Crystal & Space group & Theory & Remark & Result \\
\hline
monoclinic Sr4TaP & P21/m & DFT-r2SCAN & the magnetic order is undecided & net moment 0.01 μB per atom \\
orthorhombic WRh3As5 & Pnma & r2SCAN+rVV10 & - & net moment 0.00 μB per atom \\
monoclinic Sc3AlCrN5 & Pm & DFT-r2SCAN & - & volume 10.7 Å³ per atom \\
SiO2 & I-42d & an optimally tuned hybrid (PBE-based) & - & computed excess of the least direct gap over the band gap, by the optimally tuned hybrid 0.06 eV; tuned share of exact exchange at short range 39.8 %; spread of the Wannier function that it's tuned on 1.23 Å² \\